DFT results

1. ZnGa<sub>2</sub>AsPO<sub>7</sub> (R3, rhombohedral): SevenNet-0+D3(BJ) (machine-learned potential) cell volume per atom 13.5 Å³ per atom
2. RuGaCl<sub>6</sub> (R-3, rhombohedral), -3% biaxial strain in the (0001) plane: HSE06 hybrid DFT cell volume per atom 20.2 Å³ per atom
3. HfMn<sub>3</sub>Zn<sub>8</sub> (P3m1, trigonal): DFT (PBEsol) cell volume per atom 14.0 Å³ per atom
4. Co<sub>2</sub>Ag<sub>2</sub>CuRh (C2/m, monoclinic): DFT (PBEsol) cell volume per atom 13.4 Å³ per atom